First-principles data

YFe$_4$Ge$_2$(100) slab (No. 136), 3.6 Å thick by PBEsol+DMFT => largest lasting moment of a d shell in the paramagnet 2.234 μB, largest instantaneous moment of a d shell 2.583 μB
CuBC4N4 (P-43m), F substituting for B, 1 in 4 by PBEsol+DMFT => largest lasting moment of a d shell in the paramagnet 0.007 μB, largest instantaneous moment of a d shell 0.358 μB
HfCrAlC (No. 187), neutral missing hafnium atom, cell size N$_{atoms}$ = 32 by PBEsol+DMFT => largest lasting moment of a d shell in the paramagnet 1.759 μB, largest instantaneous moment of a d shell 2.488 μB
MnCoPt6 (P4/mmm), Cu substituting for Co, 1 in 4 by PBEsol+DMFT (remark: not the ground state) => largest lasting moment of a d shell in the paramagnet 3.938 μB, largest instantaneous moment of a d shell 4.044 μB
Ti$_2$AlC MAX phase, fluorine substitutional on carbon, 1 in every 8 substituted by PBEsol+DMFT => largest lasting moment of a d shell in the paramagnet 0.118 μB, largest instantaneous moment of a d shell 1.582 μB
τ-MnAl (P4/mmm) by PBEsol+DMFT => largest lasting moment of a d shell in the paramagnet 2.502 μB, largest instantaneous moment of a d shell 2.923 μB
BaFeP (No. 129), neutral missing barium atom, cell size N$_{atoms}$ = 24 by PBEsol+DMFT => largest lasting moment of a d shell in the paramagnet 0.257 μB, largest instantaneous moment of a d shell 1.709 μB
MoWB (P4/mbm) by PBEsol+DMFT => largest lasting moment of a d shell in the paramagnet 0.083 μB, largest instantaneous moment of a d shell 1.728 μB, mass enhancement of the quasiparticles 1.052
AlB$_2$, (10$\bar{1}$1) surface slab, ≈10 Å thick, Al → Mn substitution at the outermost Al sites by PBEsol+DMFT => largest lasting moment of a d shell in the paramagnet 3.034 μB, largest instantaneous moment of a d shell 3.321 μB
Mo3VS6Se2 (Pm), neutral Se vacancy (next to 1 Mo and 2 V), 24-atom cell by PBEsol+DMFT => largest lasting moment of a d shell in the paramagnet 0.262 μB, largest instantaneous moment of a d shell 1.825 μB
TiCu$_2$Sb (No. 123), germanium substitutional on antimony, 1 in every 8 substituted by PBEsol+DMFT => largest lasting moment of a d shell in the paramagnet 0.198 μB, largest instantaneous moment of a d shell 1.703 μB
Mn$_2$GeSe$_4$(101) slab (No. 121), 10.1 Å thick by PBEsol+DMFT (remark: not the ground state) => largest lasting moment of a d shell in the paramagnet 4.813 μB, largest instantaneous moment of a d shell 4.833 μB
MnAu2Al (P63/mmc) by PBEsol+DMFT => largest lasting moment of a d shell in the paramagnet 3.909 μB, largest instantaneous moment of a d shell 3.988 μB
Ta$_2$Co$_3$Au$_2$(0001) slab (No. 166), 13.3 Å thick by PBEsol+DMFT => largest lasting moment of a d shell in the paramagnet 0.560 μB, largest instantaneous moment of a d shell 1.517 μB, mass enhancement of the quasiparticles 1.434
delta-Ni$_2$Al$_3$ by PBEsol+DMFT => largest lasting moment of a d shell in the paramagnet 0.037 μB, largest instantaneous moment of a d shell 0.939 μB, mass enhancement of the quasiparticles 1.102
Cr$_2$Hf$_2$C$_3$ (No. 160), scandium substitutional on hafnium (3-fold site), x_Sc = 25% by PBEsol+DMFT => largest lasting moment of a d shell in the paramagnet 0.749 μB, largest instantaneous moment of a d shell 2.035 μB